DFT results

compound	space group	system	theory	remark	result
single Zn atom adsorbed on Zr(0001)	-	-	DFT (PBEsol)	the same calculation in r2SCAN+rVV10 missed its lab check on metal adatoms	E_ad, free-atom reference (negative for exothermic adsorption) -1.773 eV
gas-phase ligand exchange between TaHBr4 and BH3 to form TaH2Br3 and BH2Br	-	-	PW6B95-D3(BJ)//ωB97X-D3(BJ)	not checked against measurements	Δ_rH(298 K) 55.1 kJ/mol
aqueous cleavage of the Hf-O bond of Hf(OH)3-OY(OH)2(H2O) (a cluster model of doped or mixed HfO2) by acid hydrolysis with H3O⁺	-	extra explicit H2O: 3, etchant: 1 mol/L, reaction type: hydrolysis	r2SCAN-D4/SMD//B3LYP-D4	this method missed its lab check; includes the metal's uptake of water; the metal may hold too few waters; forms with a further bridge, which can be much lower, were left out	Gibbs free energy of association of the separated reactants into the reactant complex at 25 °C -142.7 kJ/mol
Al3Os2	I4/mmm, #139	free-standing 2.83 nm thick (001) film, atomic layers: 20, termination: Al on Os (both surfaces), as-cut outer layer spacing: 1.26 Å	DFT (r2SCAN)	not checked against measurements	excess energy with respect to bulk at 0 K 0.094 eV per atom; excess energy per unit nominal surface area at 0 K 1.57 J/m^2
the aqueous equilibrium [Zn(H2O)6]²⁺ + C6H18N4 ⇌ [Zn(C6H18N4)(H2O)2]²⁺ + 4 H2O	-	ligand, in any protonation state: triethylenetetramine	LC-ωPBE-D3(BJ)/SMD//B3LYP-D4 with no outer waters	the same calculation in ωB97M-V/SMD missed its lab check; the method's mean absolute error on like measurements is 10.4 log units	log10 K_assoc at T = 25 °C 29.9
SiH3SiH2SiH2 adsorbed on Si-terminated MnP-type RhSi(011) (axes b < a < c) precovered with 4.4 PF3 per nm²	-	1.58 nm² cell	rev-vdW-DF2	this method missed its lab check on clean surfaces	formation energy w.r.t. SiH4(g) + H2(g) -0.40 eV; adsorption energy difference from the bare surface (positive if weaker) 1.44 eV
reaction RhCp(CO)2* → RhCp(CO)* + CO* on Rh(211) precovered with 11.2 H per nm²	-	supercell area of 1.78 nm²	RPBE//rev-vdW-DF2	an adsorbate's ring lies on the surface, and has nearly left its metal	activation barrier relative to the adsorbed reactant 0.18 eV
Al3InP4	P-43m, #215	vanadium substituting for aluminum, atomically ordered alloy	DFT (r2SCAN)	-	QTAIM charge of the V atom with the defect in the +1 charge state 1.38 e; QTAIM charge of the V atom with the defect in the 0 charge state 1.33 e; QTAIM charge of the V atom with the defect in the -1 charge state 1.18 e